We ran B3LYP-D4/C-PCM with no outer waters on the aqueous species Rh(C6H5N3)(H2O)5³⁺ (octahedral, singlet, ligand bound by 1 ring N, protonated at ring N; ligand, in any protonation state: benzotriazole) and found that its O-H bond length of the most positive H is 0.976 Å, its zero-point energy is 635.1 kJ/mol and its coordination number of Rh is 6. When gaseous Rh(allyl) (name: (allyl)rhodium) is calculated with G0W0@ωB97X-D3(BJ)//ωB97X-D3(BJ) (remark: not checked against measurements), the binding energy of occupied level 1 (counted from the highest, with levels of like energy grouped) is 6.8 eV, the binding energy of occupied level 2 (counted from the highest, with levels of like energy grouped) is 7.2 eV, the binding energy of occupied level 3 (counted from the highest, with levels of like energy grouped) is 7.6 eV, the binding energy of occupied level 4 (counted from the highest, with levels of like energy grouped) is 8.1 eV, the binding energy of occupied level 5 (counted from the highest, with levels of like energy grouped) is 9.7 eV and the binding energy of occupied level 6 (counted from the highest, with levels of like energy grouped) is 10.8 eV.